amorphous SiO2 with 4.1 OH per nm², reaction O-H* + Hf(MeCp)2Me(OMe) → O-Hf(MeCp)2Me* + MeOH (Hf(MeCp)2Me(OMe) = methoxo(methyl)bis(methylcyclopentadienyl)hafnium) at a full inhibitor layer of (dimethylamino)trimethylsilane (bound by SiMe3(NMe2) + H* → SiC3H9* + C2H7N; 2.8 per nm²), 1.45 nm² cell, gas at 10 Pa; transition-state theory on r2SCAN+rVV10 (remark: not checked against measurements; a higher saddle may lie on the way; a spectator ligand has slipped on or left its metal; one patch of a glass that a learned potential made; the slab has a lower form; with estimated vibrations); common logarithm of the net per-site reaction rate in s⁻¹ at 150 °C, competition from other reactions ignored: -34.5; common logarithm of the net per-site reaction rate in s⁻¹ at 250 °C, competition from other reactions ignored: -28.9; common logarithm of the net per-site reaction rate in s⁻¹ at 350 °C, competition from other reactions ignored: -25.0